Formula; Case; Theory; Remark; Result
unsupported (011) nanosheet comprising 8 cationic layers of orthorhombic Pca21-Hf0.5Zr0.5O2; polar axis c, Hf and Zr in alternate planes, with 1 × (O²⁻ added on the positive face and O²⁻ taken off on the negative face) per 37 Å² cell; HSE06 on r2SCAN+rVV10 geometries; "not checked against measurements; it may have no barrier to the lower form; only metastable; the k-mesh can miss a band edge"; "ionisation energy E_I on the P+ side 7.61 eV; ionization energy (IE) at the face with negative polarization charge 6.01 eV; electron affinity of the positive polar surface 3.03 eV; electron affinity of the negative polar surface 1.42 eV; computed E_g (counting any surface states) 4.6 eV"
freestanding (-111)-oriented monoclinic ZrO2 (P21/c) thin film with a thickness of 6 cation layers; bare, doped with 2 N for O and 1 O vacancy per 44 Å² cell, dopants in the second cation layer; r2SCAN+rVV10; "not checked against measurements; the k-mesh can miss a band edge"; "ionization energy (IE) on the side nearer the dopant atoms 6.95 eV; ionization potential on the side away from the dopants 6.66 eV; electron affinity (EA) at the face closest to the dopants 3.65 eV; electron affinity (EA) at the face farther from the dopants 3.35 eV; computed E_g (counting any surface states) 3.3 eV"